DFT results

r2SCAN0 predicts that FeSb2O4 (space group P42/mbc) has a heat of formation of -1.54 eV atom⁻¹.

r2SCANh predicts that chalcopyrite copper gallium telluride (space group I-42d) has a G_iso of 28.7 GPa, an orientation-averaged Young's modulus of 73.5 GPa, an isotropic Poisson ratio ν of 0.279, an elastic constant C11 of 80.2 GPa, an elastic constant C12 of 42.3 GPa and an elastic constant C13 of 43.2 GPa. In the lab, CuGaTe2 (I-42d) shows a Young's modulus of 60.4 GPa (chalcopyrite, ultrasound).